## a-InGaZnO4 (cooling rate 3 K/ps), 96 O atoms, quenched structure 5, no defects
r2SCAN meta-GGA results
remark: not checked against measurements; a learned potential made the glass
standard deviation of per-atom O 1s binding-energy shifts in the initial-state approximation: 0.34 eV
most negative deviation of the initial-state oxygen 1s binding energy from its mean: -0.87 eV
highest initial-state O 1s core-level shift (CLS) with respect to the atoms' mean binding energy: 0.79 eV